DFT results

1. diamond cubic silicon, Cl interstitial adjacent to a substitutional S dopant, charge 0, spin 1/2, about Cs symmetry, nucleus: Si with 1 Cl at 2.09 Å and 3 Si at 2.32 to 2.34 Å, 4.77 Å from the atom with the most spin: HSE06 hybrid DFT (remark: the isotropic part lacks core polarization) smallest-magnitude principal value of the ²⁹Si hyperfine tensor -9.19 MHz, median-magnitude eigenvalue of A(²⁹Si) -9.29 MHz, largest-magnitude principal value of the ²⁹Si hyperfine tensor -28.6 MHz